Simulation summary

When the (100) face of BLiMgN₂ (I4̄m2) (7.6 Å film) is calculated with DFT (LDA) (remark: doubtful: it includes the strain energy of another functional's geometry), the γ_surf is 0.82 J/m2.
When the (110) surface of VFeGa (I4mm) (14.1 Å film) is calculated with r2SCAN+rVV10, the γ_surf is 2.22 J/m2.